First-principles data

| Compound | Space group | Case | Functional | Density of states N(E) averaged over approximately EF ± 0.2 eV [states/eV per atom] | Average band velocity magnitude at EF [10⁵ m/s] |
|---|---|---|---|---|---|
| intermetallic WRuIr2 | I-4m2 | with the lattice vectors of WRuNi2 | TASK | 0.555 | 6.168 |